IrRu<sub>3</sub> (Pm-3m) / HSE06 / density of states within about 0.2 eV of the Fermi energy 0.691 states/eV per atom / mean Fermi speed 7.964 10⁵ m/s
MgLaCd2 (Fm-3m) / MS-B86bl / density of states within about 0.2 eV of the Fermi energy 0.412 states/eV per atom / mean Fermi speed 7.176 10⁵ m/s
CsRb2TlCl4 (P2/m) / HSE06 / θ<sub>D</sub> from the mean sound velocity 141.8 K
In<sub>2</sub>AlAs<sub>3</sub> (P-3m1) / MS1 / cell volume per atom 21.3 Å³/atom
In<sub>2</sub>GaN<sub>3</sub> (P3m1) / HSE06 / formation energy -0.06 eV atom⁻¹
Cd<sub>3</sub>Hg<sub>3</sub>S<sub>4</sub>Se<sub>2</sub> (P3m1) / B3PW91 / calculated bandgap 0.88 eV
In<sub>4</sub>SeS<sub>3</sub> (Cm) / LDA (VWN) / calculated bandgap 0.44 eV
ZnCdSn<sub>2</sub>P<sub>3</sub>Sb (P1) / PBE0 / cell volume per atom 26.1 Å³/atom